Co3F12K4 in P4/mmm
functional: r2SCAN+U
volume: 14.0 Å³ per atom

CoGa5Zr in P4/mmm
functional: r²SCAN
volume: 15.8 Å³ per atom

Cr5CsSe6Te2 in C2/m
functional: GGA-PBE
maximum magnetic moment on an individual atom: 2.86 μB
magnetization: 0.52 T
min(E_non-FM) − E_FM: 0.0 meV per magnetic atom

Li8O6Zr in R-3
functional: r²SCAN
net magnetization: 0.00 μ_B/atom